Simulation summary

Compound, Symmetry, expt., Functional, Remark, Formation energy per atom [eV atom⁻¹]
CoCuO6Sr2, P4/mmm, -, PBEsol, -, -1.64
ZrCl4 (zirconium chloride), P2/c, "formation enthalpy = -230 kcal/mol, or -1.99 eV/atom (298 K)", LDA, doubtful: it includes the strain energy of another functional's geometry, -2.01
O6Ti2Zr, Immm, -, PBE, -, -2.95
Co3O4Rb2, C2/c, -, PBE+U, -, -1.35
CsF13Sb4, I-4, -, PBEsol, -, -2.41
AsBrNi2, P-4m2, -, PBEsol, -, 0.00
orthorhombic chromium(III) vanadate, Cmcm, -, AM05, not the ground state; doubtful: it includes the strain energy of another functional's geometry, -2.11
AsBrHgZn, P3m1, -, PBEsol, -, -0.27
SiSn, Fm-3m, -, LDA, -, 0.35
LaO6ScTi2, Cm, -, PBEsol, -, -3.10
N4PbSi2, Cc, -, PBE+D3(BJ), doubtful: it includes the strain energy of another functional's geometry, -0.23
Ba2SrSn3O9, P4/mmm, -, SevenNet-l3i5+D3(BJ) (machine-learned potential), -, -2.31
PtHg3Se3Te, P4/mmm, -, r2SCAN, -, 0.00
BiPd, P63/mmc, -, PBE, -, -0.30
Sr2HfSnO6, Fm-3m, -, r2SCAN+rVV10, -, -3.12
Ge4STe3, Pm, -, LDA, -, -0.13
NaAlH4 (sodium tetrahydroaluminate), P42/nmc, NaAlH4 (I41/a): formation enthalpy = -115.5 kJ/mol (298 K), MACE-MPA-0 (machine-learned potential), -, -0.14
AlWCo6, P4/mmm, -, PBE, doubtful: it includes the strain energy of another functional's geometry, -0.08
AsBr2RbSn2, P-6m2, -, PBEsol, -, -0.77
Ru3AuAlB7, Pm, -, PBEsol, -, -0.05
CsF6KPt, F-43m, -, SCAN, -, -2.38
zinc-blende GeSi, F-43m, -, LDA, -, 0.02
LuCoF6, P42/mcm, -, PBE+U, -, -3.28
DyY, P-6m2, -, LDA, -, 0.00
CaGeHgSe3, P-6, -, PBEsol, -, -0.52
C2EuIr2, Fddd, -, PBE+U, -, 0.17
IrPt2Si4Ti, Pm, -, revPBE, doubtful: it includes the strain energy of another functional's geometry, -0.57
GeSb2Se2Te2, I-4m2, -, WC, -, -0.05
CoNiPt2Si2, R3m, -, SCAN, doubtful: it includes the strain energy of another functional's geometry, -0.22
CdGeAs2, Aem2, CdGeAs2 (I-42d): formation enthalpy = -64.8 kJ/mol, r2SCAN, doubtful: it includes the strain energy of another functional's geometry, -0.12
SnGe3Se8, P-4, -, PET-MAD-S 1.6 (machine-learned potential), -, -0.33
Ni3PtSi4, R3, -, PBEsol, -, -0.44